Computed values

We ran MACE-MPA-0 (machine-learned potential) on Au5Ag2In3 (C2/c, monoclinic) and found that its shear modulus (Hill average) is 9.28 GPa, its Young's modulus (Hill average) is 26.73 GPa, its Poisson's ratio (Hill average) is 0.440, its longitudinal speed of sound in a polycrystal is 2.605 km/s, its transverse speed of sound in a polycrystal is 0.855 km/s and its elastic Debye temperature is 106.4 K.
When vacancy-ordered double perovskite Rb2ZrCl6 (Fm-3m, cubic) is calculated with BLYP, the theoretical widest gap near the Fermi level is 3.566 eV and the theoretical gap between filled and empty levels is 3.566 eV.
We ran SevenNet-0 (machine-learned potential) on beta-Nb2C and found that its volume is 14.3 Å³ per atom.
When substitutional Te on the Sb site (Te_Sb) (site 2 of 2) in In4Ga4As5Sb3 (Amm2, orthorhombic) (substitution level 1/6) is calculated with HSE06 hybrid DFT (remark: doubtful), the substitution energy is 0.23 eV.
We ran OFR2 on a neutral Ta-on-Zr antisite defect (Ta_Zr) (site 2 of 4) in Zr2Ta2AlC3 (P3m1, trigonal) (48-atom host supercell, chemical potentials taken from the elemental phases) (remark: doubtful: it includes the strain energy of another functional's geometry) and found that its formation energy is 0.30 eV.
When a 2D sheet of HfZrSe2Te2 (Pm, monoclinic) (1-layer) is calculated with r²SCAN+D3(BJ), the cleavage energy is 0.34 J/m².
When FeCo3 (P-3m1) is calculated with PBEsol+DMFT, the largest lasting moment of a d shell in the paramagnet is 0.637 μB, the largest instantaneous moment of a d shell is 1.892 μB and the mass enhancement of the quasiparticles is 1.879.
When substitutional S on the B site (S_B) in orthorhombic RuB2 (substitution level 1/16) is calculated with optPBE-vdW, the density of states within about 0.4 eV of the Fermi level is 0.296 states/eV per atom.